Computed values

* an N vacancy with added H near the interface of Si3N4 on Si(001), 3.7 Å into the amorphous Si3N4 from interface 1: HSE (remark: one site in one model; not checked against measurements) binding energy (positive if bound) relative to interstitial H 4.3 Å into the amorphous Si3N4 (Fermi level at the VBM of Si) -0.38 eV, binding energy (positive if bound) relative to interstitial H 4.3 Å into the amorphous Si3N4 (Fermi level at mid-gap of Si) 0.75 eV, binding energy (positive if bound) relative to interstitial H 4.3 Å into the amorphous Si3N4 (Fermi level at the CBM of Si) 0.97 eV